Simulation summary

- VWMo2Se8 in Imm2: rev-vdW-DF2 volume per atom 20.3 Å³ per atom